Computed values

Formula  System  Functional  Remark  Average length of the stretching bonds [Å]  Cartesian IFC between the bonded atoms in the bond direction [eV/Å²]  Relative contribution of the named vibration to the band [%]
alpha-cristobalite SiO2 (101) surface carrying 4.9 × 10¹⁴ single silanols/cm²  band of the Zn-O stretch of O bonded to Hf and Zn (one mode per cell) at the reacting site after the step Zn-O-H* + Hf(NMe2)4 → Zn-O-Hf(NMe2)3* + HNMe2 (earlier: ZnMe2 binds at O-H and loses Me as CH4, then H2O replaces the grafted group's Me with OH, releasing CH4), simulation cell of 1.6 nm²  r2SCAN+rVV10  the product may have lower forms  1.964  6.1  78